When the Ga_Sn defect in SnMgPAs (space group I2_12_12_1, orthorhombic) (on 1 of 8 sublattice sites) is calculated with DFT (LDA) (remark: doubtful: it includes the strain energy of another functional's geometry), the energy of substitution is 0.36 eV. We ran rev-vdW-DF2 on CaBSi (space group P-6m2, hexagonal) and found that its mean density of states in a window of roughly ±0.4 eV centred on E_F is 0.316 states/eV per atom. When the V_Cs (q = 0) defect in RbCsTe (space group F-43m, cubic) (cell size N_atoms = 24) is calculated with SOGGA, the calculated maximum gap around the Fermi energy is 1.981 eV and the calculated HOMO-LUMO energy gap ΔE_HL is 0.000 eV. We ran DFT-r2SCAN on the (100) surface of YPdAs (space group Pnma) (10.4 Å film) and found that its surface energy is 1.46 J/m^2. We ran r2SCAN+D3(BJ) on TcHgF6 (space group C2/m, monoclinic) and found that its lattice parameter a is 5.512 Å, its lattice parameter b is 7.788 Å, its c is 5.481 Å, its mass density is 5.963 g cm⁻³, its mean NN distance is 1.963 Å and its mean Tc–neighbor distance (6 nearest neighbors) is 1.916 Å. When Zn substituting for Al in AgCuAl2Se4 (space group I-42m) (10% Zn) is calculated with DFT-HSE06, the calculated maximum gap around the Fermi energy is 1.736 eV and the calculated HOMO-LUMO energy gap ΔE_HL is 0.000 eV. When Al3Cu2Sc (space group P6/mmm, hexagonal) is calculated with DFT-r2SCAN, the mean density of states in a window of roughly ±0.4 eV centred on E_F is 0.288 states/eV per atom. When a (010) slab of ZnCd4Se2Te3 (space group Imm2, orthorhombic) (4.4 Å slab) is calculated with DFT-r2SCAN, the electron affinity χ is 3.53 eV. We ran DFT-r2SCAN on the Au_i (q = 0) defect in AuFr4Cl3 (space group Cmmm, orthorhombic) (cell size N_atoms = 32) and found that its cell spin magnetic moment is 1 μB and its largest local spin magnetic moment μ_spin is 0.138 μB. When a (100) slab of Ni2ScP2 (space group I4/mmm, tetragonal) (3.7 Å slab) is calculated with r2SCAN+rVV10, the mean density of states in a window of roughly ±0.2 eV centred on E_F is 0.799 states/eV per atom. When a (001) slab of PtV2 (space group Fmmm, orthorhombic) (5.9 Å slab) is calculated with LDA (VWN) (remark: doubtful: it includes the strain energy of another functional's geometry), the surface energy is 3.60 J/m^2. We ran BEEF-vdW on Ag3CuRbFr3 (space group Fmmm, orthorhombic) and found that its calculated energy gap is 0.00 eV. We ran DFT-r2SCAN on W2MoCa4SeO16 (space group P2, monoclinic) (remark: doubtful) and found that its electron effective mass is 4.74 mₑ. We ran DFT-r2SCAN on a (10-10) slab of CuGe (space group P6_3/mmc, hexagonal) (13.1 Å slab) and found that its mean density of states in a window of roughly ±0.2 eV centred on E_F is 0.426 states/eV per atom. We ran optB86b-vdW on a slab model of the (0001) surface of AcAt3 (approximately 12 Å thick) and found that its ionization potential is 5.60 eV. We ran DFT (LDA) on the (11-20) surface of AgMnSe2 (space group R3m) (5.5 Å film) (remark: not the ground state) and found that its mean density of states in a window of roughly ±0.2 eV centred on E_F is 0.545 states/eV per atom, its spin polarization ratio near the Fermi energy is 4.05 % and its largest local spin magnetic moment μ_spin is 3.759 μB.